{"formula": "amorphous SiO2", "case": "reaction Si-O + H2 → Si-H + H-O of one molecule with one Si-O bond, at one 1.63 Å bond picked as typical, with the attacked Si bonded to 4 O, and the leaving O to 2 Si at an angle of 128° to the bond", "xc": "rev-vdW-DF2 on r2SCAN+rVV10 geometries", "remark": "the same calculation in r2SCAN+rVV10 missed its lab check on reaction energies; a learned potential made the glass", "reaction energy ΔE referenced to the isolated molecule and the bare glass, negative if favorable [eV]": 1.57}
{"formula": "Mo_1 on Zn(0001)", "xc": "r2SCAN+rVV10", "remark": "functionals disagree on its spin", "distance to the closest Zn atom at the energetically most favorable site [Å]": 2.38, "height above the topmost atom of the clean surface at the most stable adsorption site [Å]": 1.56, "Bader charge in the ground-state adsorption site [e]": 0.19, "abs(μ_spin) on the adatom (Hirshfeld, lowest site) [μ_B]": 2.25}
{"formula": "thiophene adsorbed on β-Si3N4(0001) with 6.0 NH2 and 6.0 NH per nm²", "case": "coverage 0.67 per nm², intact", "xc": "HSE06-D3//r2SCAN+rVV10", "remark": "not checked against measurements", "adsorption energy (negative if bound) [eV]": -0.46}
{"formula": "reaction CHF₂OCH₃(g) → CH₃OCHF(g) + F(g)", "case": "parent molecule: difluoromethyl methyl ether", "xc": "r2SCAN-D4//ωB97X-D3(BJ)", "remark": "not checked against measurements", "energy required to break the bond at T = 0 K [eV]": 5.17}